orthorhombic MoYO₃(100) (Pnma) (11.8 Å thick film) was studied in PBEsol (remark: not the ground state; doubtful: the cells may be in different spin or electronic states, so their differences needn't come from the stated change), where its E_vac − E_F equals 3.69 eV.